Simulation summary

As₄GeTe₇ (0001) (space group #164), outermost layer Te, subsurface As, Te and Ge, from the bulk band edges
functional: HSE06
electron affinity (EA): 4.21 eV

beta-potassium tetrafluoroargentate(II), (102̄) surface plane, outermost layer K, subsurface F and F, from the bulk band edges
functional: r²SCAN
electron affinity (EA): 4.08 eV

Ba₃O₇Sr₄ (001) (space group #71), outermost layer half a layer of BaO, subsurface SrO, from the bulk band edges
functional: r²SCAN
electron affinity (EA): 0.24 eV

F₆IrNi (101̄0) (space group #163), outermost layer NiF₄, subsurface Ir₂F₄, from the bulk band edges
functional: HSE06
electron affinity (EA): 5.88 eV

CdCsLuTe₃ (021) (space group #63), outermost layer half a layer of Lu, subsurface Te, from the bulk band edges
functional: HSE06
electron affinity (EA): 2.09 eV

InPb₈Rb₅ (101̄1) (space group #166), outermost layer half a layer of Rb, subsurface Rb and Pb, from the bulk band edges
functional: HSE06
electron affinity (EA): 2.08 eV

cubic double perovskite GaO₆SbSr₂ (100), outermost layer GaSbO₄, subsurface Sr₂O₂, from the bulk band edges
functional: r²SCAN
electron affinity (EA): 4.16 eV

AgScCr₂O₈·2H₂O (010) (space group #2), outermost layer H, subsurface half a layer of O₂H₂ and O, from the bulk band edges
functional: HSE06
electron affinity (EA): 4.21 eV

SiO2 (space group P6222), (11-22) surface, ending in O over Si, from the bulk band edges
functional: r²SCAN
electron affinity (EA): 2.76 eV
measured: SiO2 (amorphous): electron affinity = 0.9 eV (298 K)

Mg₂O₈Te₃ (100) (space group #15), outermost layer O, subsurface Te, from the bulk band edges
functional: r²SCAN
electron affinity (EA): 2.26 eV

Ca2CrN3 (space group P-1), (110) surface, ending in Ca over N, from the bulk band edges
functional: HSE06
electron affinity (EA): 0.43 eV

brannerite-type MgV2O6 (space group C2/m), (20-1) surface, ending in O over V, from the bulk band edges
functional: HSE06
electron affinity (EA): 6.09 eV